Simulation summary

Task: estimate the transition-state theory on r2SCAN+rVV10 result for the reaction GeH4(g) → GeH3* + H* (dissociative adsorption) at the two atoms of one dimer (bare Si and bare Si) on adsorbate-free Si(001)-(2×1) strained biaxially by −1.5% in the surface plane (A = 2.29 nm² per surface cell) (remark: this method missed its lab check on barriers).
Answer: log10 of the reaction rate per free site in s⁻¹ from the gas at 1 Torr and 400 °C 3.1, log10 of the reaction rate per free site in s⁻¹ from the gas at 1 Torr and 600 °C 3.1, log10 of the reaction rate per free site in s⁻¹ from the gas at 1 Torr and 800 °C 3.2, log10 of the reaction rate per free site in s⁻¹ from the gas at 1 Torr and 1000 °C 3.2, log k (base 10, s⁻¹) referenced to the adsorbed state, T = 400 °C 9.5 and log k (base 10, s⁻¹) referenced to the adsorbed state, T = 600 °C 10.1

Task: estimate the transition-state theory on RPBE//r2SCAN+rVV10 result for the etch step (*O)2SiF2 + H2O(g) → (*O)SiF2(OH) + *OH (H2O breaking the Si-O back bond; once the site has reacted with 1 HF) on amorphous SiO$_2$ (4.1 OH/nm²) (reactant-state bonds at one Si centre: r(Si–F) = 1.57/1.57 Å, r(Si–O) = 1.61/1.61 Å, cell area = 1.45 nm²) (remark: r2SCAN+rVV10 missed its lab check on barriers; a higher saddle may lie on the way; one patch of a glass that a learned potential made; one site of one small amorphous model; the surface is metastable, as it has a lower form).
Answer: log10 of the reaction rate per free site (s⁻¹) from the gas at 1 Torr and 250 °C -10.4, log10 of the reaction rate per free site (s⁻¹) from the gas at 1 Torr and 600 °C -5.4, common logarithm of the elementary-step rate constant in s⁻¹ at 25 °C, referenced to the adsorbed state -14.4, common logarithm of the elementary-step rate constant in s⁻¹ at 250 °C, referenced to the adsorbed state -2.9 and common logarithm of the elementary-step rate constant in s⁻¹ at 600 °C, referenced to the adsorbed state 3.3

Q: What does transition-state theory on r2SCAN+rVV10 give for the reaction AsH3(g) + Cl* → AsH2* + HCl(g) (exchange with a surface group; the two bonds swap partners) at a surface Ge atom next to Ge on chlorine-terminated Si(001)-2×1 surface (A = 2.36 nm² per surface cell) (remark: not checked against measurements)?
A: The log10 of the reaction rate per free site in s⁻¹ from the gas at 1 Torr and 400 °C is -3.1, the log10 of the reaction rate per free site in s⁻¹ from the gas at 1 Torr and 600 °C is -1.8, the log10 of the reaction rate per free site in s⁻¹ from the gas at 1 Torr and 800 °C is -1.0 and the log10 of the reaction rate per free site in s⁻¹ from the gas at 1 Torr and 1000 °C is -0.3.